Compound, System, Functional, Remark, Shortest Ge-S distance (Ge with 5 neighbors) [Å], Longest Ge-S distance (Ge with 5 neighbors) [Å], Shortest Ge-Se distance (Ge with 5 neighbors) [Å], Longest Ge-Se distance (Ge with 5 neighbors) [Å]
"an SnS-type monolayer of Ge2SSe (Ge and S above, Ge and Se below)", relaxed from a polar start, r2SCAN+rVV10, not checked against measurements; another form is lower than the polar one, 2.40, 3.56, 2.53, 3.42